Computed values

1. (100) BiBaLi surface in P4/nmm, tetragonal, film thickness 10.0 Å: DFT-r2SCAN (remark: doubtful: it includes the strain energy of another functional's geometry) surface energy 0.6 J/m2